According to DFT-HSE06, neutral interstitial H (Hᵢ) in Ca₃Cu₂Zn₂P₄ (No. 164) (44-atom cell) has a calculated widest band gap in the vicinity of the Fermi level of 0.652 eV and a calculated energy gap between occupied and unoccupied states of 0.000 eV.